DFT results

bare Cu(100), surface Cu atom (bonded to 8 Cu, and to O of the adsorbate; 0.1 Å above the adsorbate-free surface's top heavy atom) beside intact adsorbed acetic acid, coverage 0.99 per nm²
functional: PBEsol ΔSCF on r2SCAN+rVV10 geometries
core-level Cu 2p3/2 binding energy (from the Fermi level, calibrated to one measured line): 932.39 eV
core-level Cu 2p3/2 binding-energy shift (relative to the substrate's own line): -0.42 eV